Calculated properties

## solid Pd(C8H5F3NO)2 (C8H5F3NO has SMILES [O-]C(=Cc1ccccn1)C(F)(F)F), molecular crystal, space group P-1, 2 formula units per primitive cell
rev-vdW-DF2 results
remark: this method missed its lab check on differences between like compounds; probably too high, as the crystal has no thermal expansion or disorder; a very soft mode may overstate the entropy and pressure
sublimation entropy at 298 K and 1 bar: 254 J/(mol K)

## the sublimation 1/2 Ti2(iPr-amd)2Cl6(s) → TiC8Cl3H17N2(g), molecular crystal, space group P21/c, 2 formula units per primitive cell
rev-vdW-DF2 results
remark: this method missed its lab check on differences between like compounds; probably too high, as the crystal has no thermal expansion or disorder
sublimation entropy at 298 K and 1 bar: 243 J/(mol K)